Task: estimate the r²SCAN+rVV10 result for a gain peak (mostly the symmetric C-H stretch of CH3 bonded to In) in the infrared difference spectrum (after less before, reacting groups only, field normal to the surface, 20 cm-1 line width) of the step O-H* + InMe3 → O-InMe2* + CH4 on α-cristobalite SiO2(101) surface with 4.9 single silanol groups per nm² (lateral cell size 1.6 nm²) (remark: not checked against measurements; the product may have lower forms).
Answer: infrared intensity gained (per cell, as that of one line of the same height) 2.9 km/mol

Task: estimate the r²SCAN+rVV10 result for a gain peak (mostly the Si-H stretch of SiH bonded to Ge and two Si) in the infrared difference spectrum (after less before, reacting groups only, field normal to the surface, 20 cm-1 line width) of the step SiH3CH3(g) → SiH2CH3* + H* (at the two atoms of one dimer (bare Si and bare Ge)) on clean Si(001)-2×1 (2.4 nm² cell) (remark: not checked against measurements; this method's intensities are noisy on Si and Ge, and weak ones by twofold or more; the product may have lower forms).
Answer: infrared intensity gained (per cell, as that of one line of the same height) 9.9 km/mol

Task: estimate the r²SCAN+rVV10 result for a gain peak (mostly the C-H stretch of CH3 bonded to N) in the infrared difference spectrum (after less before, reacting groups only, field normal to the surface, 20 cm-1 line width) of the step N-H* + SiMe3(NMe2) → N-SiMe2(NMe2)* + CH4 on β-Si3N4(0001) with 6.0 NH2/nm² and 6.0 NH/nm² (lateral cell size 1.5 nm²) (remark: not checked against measurements; the product may have lower forms).
Answer: infrared intensity gained (per cell, as that of one line of the same height) 99 km/mol